- rhombohedral SnCr2MnO6 (#146), substitutional Bi on the Mn site (Bi_Mn), substitution level 1/4: DFT (PBEsol) (remark: doubtful: the moment doesn't fit the electron count, so bands are partly filled on this k-mesh) net spin magnetization integrated over the cell 8.518 μB, highest spin magnetic moment among all atomic sites 4.094 μB
- monoclinic ZrPbK2Se4 (#10), substitutional Cl on the Se site (Cl_Se) (6-fold site), substitution level 1/16: hybrid DFT (HSE06) (remark: doubtful: a hybrid seldom loses a moment, so this one has probably kept a false state from its start) theoretical width of the largest electronic gap close to EF 1.017 eV, theoretical energy gap between occupied and unoccupied states 0.000 eV, net spin magnetization integrated over the cell 0.000 μB, highest spin magnetic moment among all atomic sites 0.000 μB
- trigonal HgIr2O6 (#162), neutral O monovacancy (V_O), 27-atom supercell, referenced to the pure elements: BLYP (remark: doubtful: it includes the strain energy of another functional's geometry) formation enthalpy 1.90 eV
- Hf2NiAl3 (R-3m), neutral Ni vacancy, 24-atom cell: DFT (r2SCAN) mean radial shift ⟨Δr⟩ of the defect's first neighbours (negative if inward) 0.002 angstrom, largest host-atom relaxation distance 0.060 angstrom
- monoclinic HgZn3S2Se2 (#5): MACE-MPA-0 (machine-learned potential) Voigt–Reuss–Hill shear modulus 23.90 GPa, Young's modulus (Voigt–Reuss–Hill average) 62.95 GPa, ω_max(Γ) of the simulation cell 276.6 cm⁻¹, excess enthalpy over a mechanical mixture of I-42d Hg2SSe and I-42d Zn2SSe 11.14 meV per atom, Hill-averaged Poisson ratio 0.317, aggregate compressional wave velocity VP 4.036 km s⁻¹
- HfMoSb (I4/mmm): PET-OMat-S (machine-learned potential) bulk modulus B 110 GPa
- tetragonal CsO4I (#141): MACE-MPA-0 (machine-learned potential) elastic stiffness constant C44 6.87 GPa, ω_max(Γ) of the simulation cell 817.3 cm⁻¹, Hill-averaged Poisson ratio 0.344, aggregate compressional wave velocity VP 2.288 km s⁻¹, polycrystalline transverse sound velocity 1.117 km s⁻¹, Debye temperature from elastic wave velocities 127.4 K
- Hf3Ti3GeSi2 (P-62m): PET-MAD-S 1.6 (machine-learned potential) bulk modulus B 124 GPa
- tetragonal Ni2PtZr2 (#127), (100)-oriented surface, 6.9-Å-thick slab: DFT (r2SCAN) surface energy 2.17 J m⁻²
- eldfellite (FeNaS2O8), neutral S monovacancy (V_S), 36-atom supercell: hybrid DFT (HSE06) (remark: not the ground state) theoretical width of the largest electronic gap close to EF 2.686 eV, theoretical energy gap between occupied and unoccupied states 2.686 eV, net spin magnetization integrated over the cell 15 μB, highest spin magnetic moment among all atomic sites 4.193 μB
- monoclinic Ca4SrO5 (#12), substitutional S on the O site (S_O) (next to 4 Ca and 2 Sr), substitution level 1/15: DFT (r2SCAN) substitution energy 3.01 eV
- orthorhombic AlCo2Zr2 (#71), (100)-oriented surface, 8.0-Å-thick slab: DFT (PBEsol) surface energy 2.14 J m⁻²